Simulation summary

crystal, symmetry, theory, mh* (harmonic average over directions) [m_0]
Cd5SSe4, I-4m2, r2SCAN+D3(BJ)-ATM, 0.257